First-principles data

crystal & space group & method & result \\
\hline
AsCu$_{2}$S$_{4}$Zn & I$\bar{4}$2m, tetragonal & r2SCAN & plasma frequency 1.98 eV; rms electron group velocity at E$_{F}$ 2.82 ×10⁵ m/s; ρλ 35.9 ×10⁻¹⁶ Ω m²; minimum plasma frequency 1.40 eV; maximum plasma energy ħω_p 2.21 eV; figure of merit ρλ along the optimal transport axis 29.6 ×10⁻¹⁶ Ω m² \\
Ni$_{3}$RuY$_{2}$ & R$\bar{3}$m, rhombohedral & r2SCAN & PDOS(E$_{F}$) of yttrium 4d orbitals per eV per atom of Y 0.42; PDOS(E$_{F}$) of nickel 3d orbitals per eV per atom of Ni 0.70; PDOS(E$_{F}$) of ruthenium 4d orbitals per eV per atom of Ru 0.92 \\